Simulation summary

Compound	Space group	System	Functional	Remark	Result
Hf<sub>3</sub>Sn<sub>2</sub>S<sub>7</sub>Se<sub>3</sub>	#156	Te<sub>Se</sub> center (site 1 of 3), 1/9 substitution	rev-vdW-DF2	-	theoretical electronic gap between occupied and empty levels 0.112 eV
Y<sub>2</sub>CuGa(110) surface	#225	d<sub>slab</sub> = 12.3 Å	GGA-PBEsol	-	work function Φ 3.54 eV
Sr<sub>2</sub>AgGa(010) surface	#38	d<sub>slab</sub> = 4.5 Å	r2SCAN+SOC	-	work function Φ 2.24 eV
VZn3Ga3	R-3m	neutral V interstitial, 28-atom cell, from the pure elements	GGA-PBEsol	-	E<sub>f</sub> 0.24 eV
Pd<sub>7</sub>CuP<sub>2</sub>	#69	-	r²SCAN	-	DOS near E<sub>F</sub> (about ±0.4 eV) 0.451 states/eV per atom
CrIr<sub>3</sub>(0001) surface	#194	d<sub>slab</sub> = 4.3 Å	r²SCAN	-	surface formation energy 2.45 J m-2
SnSiO<sub>3</sub>	#148	Sn<sub>i</sub><sup>0</sup> center, 30-atom supercell	DD-RSH-CAM	doubtful	theoretical largest gap near E<sub>F</sub> 1.695 eV
Sr<sub>2</sub>NiO<sub>3</sub>Cl	-	film with its surfaces parallel to the (100) planes, film thickness ~8 Å	LDA	-	theoretical E<sub>gap</sub> 0.00 eV
RuCo4Ni3	Pmm2	-	PBEsol+DMFT	-	largest persistent d-electron local moment in the paramagnet 1.099 μB; highest instantaneous on-site magnetic moment of the d electrons 1.696 μB; quasiparticle mass enhancement 2.206
Ag<sub>2</sub>Se<sub>2</sub>S	#12	-	SG4	-	volume 22.4 Å³/atom
PbP<sub>2</sub>O<sub>6</sub>	#14	V<sub>P</sub><sup>0</sup> center (site 1 of 4), 72-atom supercell	PBEsol+SOC	-	net spin magnetic moment per cell 1.003 μB; maximum atom-resolved spin moment 0.429 μB; maximum on-site orbital magnetic moment (absolute value) 0.002 μB
ordered K<sub>0.5</sub>Na<sub>0.5</sub>RuO<sub>3</sub>	#15	-	r2SCAN+D3(BJ)	not the ground state	maximum atom-resolved spin moment 0.476 μB